First-principles data

Crystal & System & Method & Remark & Result \\
\hline
Si0.5Ge0.5(100)(2×1) at 1 ML Cl coverage (one Cl on each dimer atom) & reaction GeH4 → GeH3* + H*, 1.22 nm² cell & optB88-vdW//r2SCAN+rVV10 & not checked against measurements; one random arrangement of the alloy & reaction energy (from the separated reactants to the adsorbed products) 0.30 eV \\
bond-breaking step that turns adsorbed CHNH into adsorbed HCN plus hydrogen adatom on Al/Ir-terminated IrAl(110) & - & optB88-vdW//rev-vdW-DF2 & not checked against measurements & reaction energy (each species adsorbed separately) 0.33 eV \\
TiN(100) (clean surface) & reaction C4H9S* + H2 → BuSH + H* at a full inhibitor layer of butanethiol (bound by BuSH → C4H9S* + ½ H2; 5.6 per nm²), 1.78 nm² cell & rev-vdW-DF2//r2SCAN+rVV10 & r2SCAN+rVV10 missed its lab check on layers' densities and losses & reaction energy (from the separated reactants to the adsorbed products) 0.62 eV; reaction energy (from the separated reactants to the separated products) 1.36 eV; desorption energy of the gaseous product 0.74 eV \\
reaction Sc(acac)3* + H* → Sc(acac)2* + Hacac* on Al/Sc-terminated Al3Sc(111) & Hacac: acetylacetone (enol), acac: acetylacetonate & RPBE//rev-vdW-DF2 & this method puts whole depositions too far uphill & reaction energy (each species adsorbed separately) 1.36 eV \\
Co(CH2CHCH2)(CO)* → Co(CO)* + CH2CHCH2* on Co/Si-terminated CoSi(100) & - & RPBE//rev-vdW-DF2 & this method puts whole depositions too far uphill & reaction energy (each species adsorbed separately) 0.25 eV \\
amorphous SiC:H with a hydrogen content of 42 at.% (simulation cell Si40C44H60) & reaction Si-Si + HF → Si-F + H-Si of one molecule with one Si-Si bond, at one 2.47 Å bond picked for a low transition state, with the attacked Si bonded to 3 C and 1 Si, and the leaving Si to 3 C and 1 Si at angles of 101°, 110° and 119° to the bond & r2SCAN on r2SCAN+rVV10 geometries & the same calculation in r2SCAN+rVV10 missed its lab check on reaction energies; the glass is a bond-switching model & reaction energy (from the free gas and the empty glass, negative if favourable) -0.99 eV \\
clean (0001) surface of ruthenium & reaction EtSH → C2H5S* + H* (EtSH = ethanethiol), 1.01 nm² cell & RPBE//r2SCAN+rVV10 & not checked against measurements & reaction energy (from the separated reactants to the adsorbed products) -1.98 eV \\
H elimination from adsorbed cyclo[CCHCHCHCHCH] to adsorbed cyclo[CCCHCHCHCH] plus adsorbed H on the Al-terminated Al3Ti(110) surface & - & optB88-vdW//rev-vdW-DF2 & not checked against measurements & reaction energy (each species adsorbed separately) 0.24 eV \\
clean iridium (111) surface & reaction ZnEt2 → ZnEt* + Et* (dissociative adsorption), 1.02 nm² cell & r2SCAN+rVV10 & not checked against measurements & reaction energy (from the separated reactants to the product) -2.82 eV; reaction energy (from the separated reactants to the product, at the best site found) -2.88 eV \\
reaction Al(Me-amd)(CH3)* → Al(Me-amd)* + CH3* on Al-terminated θ-CuAl2(001) & Me-amd: N,N'-dimethylacetamidinate & rev-vdW-DF2 & this method puts whole depositions too far uphill & reaction energy (each species adsorbed separately) 0.40 eV \\
amorphous Al2O3 film surface with an areal OH density of 7.2/nm² & reaction OH* + nPrCOOH → C4H7O2* + H2O (nPrCOOH = butanoic acid), 1.11 nm² cell & rev-vdW-DF2//r2SCAN+rVV10 & not checked against measurements; one patch of a glass that a learned potential made; the slab has a lower form & reaction energy (from the separated reactants to the adsorbed products) -0.98 eV; reaction energy (from the separated reactants to the separated products, with the surface annealed) -0.77 eV \\
Co(CH2CHCH2)(CO)3(ads) → Co(CH2CHCH2)(CO)2(ads) + CO(ads) on CoSi2(111) with Si termination & - & optB88-vdW//rev-vdW-DF2 & this method puts whole depositions too far uphill; an adsorbed state has a lower form, perhaps behind a barrier & reaction energy (each species adsorbed separately) -1.42 eV \\
bridged organosilica glass (SiCOH) with 25% CH2 and 75% O bridges (simulated as Si32C16O48H32) & reaction Si-O + NH3 → Si-NH2 + H-O of one molecule with one Si-O bond, at one 1.62 Å bond picked for a low transition state, with the attacked Si bonded to 4 O, and the leaving O to 2 Si at an angle of 162° to the bond & r2SCAN+rVV10 & this method missed its lab check on reaction energies; the glass is a bond-switching model & reaction energy (from the free gas and the empty glass, negative if favourable) 0.15 eV \\
clean (110) surface of molybdenum & reaction [C4H10N]* + MoO2Cl2 → Cl* + [C4H10N]MoO2Cl* at a full inhibitor layer of butylamine (bound by BuNH2 → C4H10N* + ½ H2; 5.9 per nm²), less one molecule per cell,, 1.54 nm² cell & r2SCAN+rVV10 & not checked against measurements; other bonds change too & reaction energy (from the separated reactants to the adsorbed products) -4.59 eV; reaction energy (from the separated reactants to the separated products) -0.23 eV \\
the reaction HCHO* → HCO* + H* on Rh(211) & - & optB88-vdW//rev-vdW-DF2 & not checked against measurements & reaction energy (each species adsorbed separately) -0.31 eV \\
clean (111) surface of copper & reaction C6H13S* + H2O → HexSH + OH* at a full inhibitor layer of hexanethiol (bound by HexSH → C6H13S* + ½ H2; 6.1 per nm²), 1.48 nm² cell & r2SCAN+rVV10 & this method missed its lab check on layers' densities and losses & reaction energy (from the separated reactants to the adsorbed products) 1.18 eV; reaction energy (from the separated reactants to the separated products) 1.88 eV; desorption energy of the gaseous product 0.71 eV \\
elementary step Hf(NH2)* + * → Hf* + NH2* on HfN(100) (Hf/N termination) & - & optB88-vdW//rev-vdW-DF2 & this method puts whole depositions too far uphill; the program warned about an electronic state & reaction energy (each species adsorbed separately) 0.96 eV \\
the reaction iPr-dad* → CH3CH(CH3)NCHCH* + CH3CH(CH3)N* on Si-terminated NiSi2(111) & iPr-dad: 1,4-diisopropyl-1,4-diazabutadiene & rev-vdW-DF2 & not checked against measurements & reaction energy (each species adsorbed separately) 0.41 eV \\
amorphous HfO2 film surface with an areal OH density of 6.7/nm² & reaction O-H* + HfCp2Me2 → O-Hf(C5H5)2Me* + CH4 (HfCp2Me2 = bis(cyclopentadienyl)dimethylhafnium) at a full inhibitor layer of butanethiol (bound by BuSH + OH* → C4H9S* + H2O; 3.3 per nm²), 1.19 nm² cell & optB88-vdW//r2SCAN+rVV10 & not checked against measurements; a surface atom is drawn up, over an unknown barrier; one patch of a glass that a learned potential made & reaction energy (from the separated reactants to the adsorbed products) -0.74 eV \\
Hf2Si2O5N2 in the amorphous state & reaction Hf-N + H2O → Hf-OH + H-N of one molecule with one Hf-N bond, at one 2.08 Å bond picked as typical, with the attacked Hf bonded to 5 O and 2 N, and the leaving N to 1 Si and 2 Hf at angles of 106° and 122° to the bond & PBE0-D3(BJ) on r2SCAN+rVV10 geometries & the same calculation in r2SCAN+rVV10 missed its lab check on reaction energies; a learned potential made the glass; other bonds change too; the search is unsure in glasses with a metal; the attacked bond doesn't fully break & reaction energy (from the free gas and the empty glass, negative if favourable) 0.31 eV \\
fragmentation of the adsorbed Al(acac)Cl complex into surface-bound AlCl and acac species on NiAl(110) terminated by a layer of aluminum and nickel atoms & acac: acetylacetonate & optB88-vdW//rev-vdW-DF2 & this method puts whole depositions too far uphill & reaction energy (each species adsorbed separately) 1.08 eV \\
otherwise clean GaN(11-20) surface & reaction CH3* + H* → CH4(g) (recombinative desorption) at two bonded surface atoms (Ga-CH3 and N-H), 1.14 nm² cell & HSE06-D3(BJ)//r2SCAN+rVV10 & not checked against measurements & reaction energy (to the separated products) 0.99 eV; reaction energy (to the adsorbed products, before desorption) 0.72 eV; desorption energy of the gaseous product 0.27 eV \\
amorphous TiO2 film surface with an areal OH density of 4.1/nm² & reaction O-[C3H9Si]* + Ti(NMe2)4 → O-Ti(NMe2)3* + [C3H9Si]NMe2 (Ti(NMe2)4 = tetrakis(dimethylamido)titanium) at a full inhibitor layer of (dimethylamino)trimethylsilane (bound by SiMe3(NMe2) + H* → SiC3H9* + C2H7N; 3.4 per nm²), 1.46 nm² cell & r2SCAN+rVV10 & not checked against measurements; one patch of a glass that a learned potential made; the separated products may be too high & reaction energy (from the separated reactants to the separated products) -0.46 eV \\
Pt(111) with 0.9 Br per nm² on its terrace & etch step *PtBr + *Br → PtBr2(g) (the Pt is an adatom, and takes Br from the terrace), 1.07 nm² cell & rev-vdW-DF2//r2SCAN+rVV10 & not checked against measurements; its electronic state is in doubt & reaction energy (to the adsorbed products, before desorption) -0.20 eV \\
surface step CH3CO* + O* → CH2CO* + OH* on the (111) face of nickel & - & r2SCAN+rVV10//rev-vdW-DF2 & not checked against measurements & reaction energy (each species adsorbed separately) 0.12 eV \\
hydroxylated m-ZrO2(-111) with 4.5 bridging OH/nm² & reaction Ru(tmm)(CO)3 → Ru(tmm)(CO)2* + CO (Ru(tmm)(CO)3 = tricarbonyl(trimethylenemethane)ruthenium) at a full inhibitor layer of (dimethylamino)trimethylsilane (bound by SiMe3(NMe2) + H* → SiC3H9* + C2H7N; 3.0 per nm²), less one molecule per cell,, 1.33 nm² cell & optB88-vdW//r2SCAN+rVV10 & not checked against measurements & reaction energy (from the separated reactants to the adsorbed products) 0.65 eV; reaction energy (from the separated reactants to the separated products) 0.66 eV \\
surface decomposition of SiClF2* to SiF2* + Cl* on the Si termination of tetragonal-phase MoSi2(112) & - & optB88-vdW//rev-vdW-DF2 & not checked against measurements & reaction energy (each species adsorbed separately) -0.11 eV \\
Na2Si2O5 in the amorphous state & reaction Na-O + H2O → Na-OH + H-O of one molecule with one Na-O bond, at one 2.33 Å bond picked as typical, with the attacked Na bonded to 5 O, and the leaving O to 1 Si and 3 Na at angles of 94°, 101° and 113° to the bond & r2SCAN+rVV10 & this method missed its lab check on reaction energies; a learned potential made the glass; other bonds change too; the search is unsure in glasses with a metal; the attacked bond doesn't fully break & reaction energy (from the free gas and the empty glass, negative if favourable) 0.38 eV \\
elementary step Ta(NH3)F5* → Ta(NH2)F5* + H* on the N-terminated (10-11) surface of ε-phase TaN & - & RPBE//rev-vdW-DF2 & this method puts whole depositions too far uphill; a bond is so stretched that an adsorbate may be little more than its pieces & reaction energy (each species adsorbed separately) 0.02 eV \\
wz-CoO(0001) with 5.7 bridging OH nm⁻², as a model of the native oxide on cobalt & reaction O-H* + HfCl4 → O-HfCl3* + HCl at a full inhibitor layer of butanethiol (bound by BuSH + OH* → C4H9S* + H2O; 5.7 per nm²), less one molecule per cell,, 1.40 nm² cell & rev-vdW-DF2//r2SCAN+rVV10 & not checked against measurements; this method nearly closes the oxide's gap & reaction energy (from the separated reactants to the separated products) 0.17 eV \\
elementary step Al(C2H5)2* + RuCl4* → Al(C2H5)2Cl* + RuCl3* on Al-terminated RuAl(100) & - & rev-vdW-DF2 & this method puts whole depositions too far uphill; a bond is so stretched that an adsorbate may be little more than its pieces & reaction energy (each species adsorbed separately) -0.77 eV \\
H transfer from adsorbed SiH2OC(CH3)(CHC(CH3)(O)) to the Si-terminated (011) surface of MnP-type RhSi (lattice constants b < a < c) to form SiHOC(CH3)(CHC(CH3)(O))* and H* & - & rev-vdW-DF2 & not checked against measurements & reaction energy (each species adsorbed separately) -0.17 eV \\